{"formula": "amorphous Si–B–Sr–O–N (33.6 at.% Si, 3.7 at.% B, 3.7 at.% Sr, 24.2 at.% O and 34.8 at.% N)", "xc": "r²SCAN+rVV10", "remark": "a learned potential made the glass", "density [g/cm³]": 2.990, "Young's modulus [GPa]": 154, "mean coordination of the cations": 4.17, "mean bond length [Å]": 1.834, "formation energy [eV/atom]": -1.79}
{"formula": "amorphous Ga–Zr–In–O (26.6 at.% Ga, 7.3 at.% Zr, 4.6 at.% In and 61.5 at.% O)", "xc": "r²SCAN+rVV10", "remark": "a learned potential made the glass", "density [g/cm³]": 5.506, "Young's modulus [GPa]": 117, "mean coordination of the cations": 5.05, "mean bond length [Å]": 1.982, "formation energy [eV/atom]": -2.33}
{"formula": "amorphous Al–Na–O (33 at.% Al, 11.6 at.% Na and 55.4 at.% O)", "xc": "r²SCAN+rVV10", "remark": "a learned potential made the glass", "density [g/cm³]": 2.755, "Young's modulus [GPa]": 102, "mean coordination of the cations": 4.49, "mean bond length [Å]": 1.970, "formation energy [eV/atom]": -3.01}
{"formula": "amorphous Zr–Mg–Sr–O–N (30.1 at.% Zr, 4.5 at.% Mg, 3 at.% Sr, 51.8 at.% O and 10.6 at.% N)", "xc": "r²SCAN+rVV10", "remark": "a learned potential made the glass", "density [g/cm³]": 5.176, "Young's modulus [GPa]": 125, "mean coordination of the cations": 6.13, "mean bond length [Å]": 2.176, "formation energy [eV/atom]": -3.20}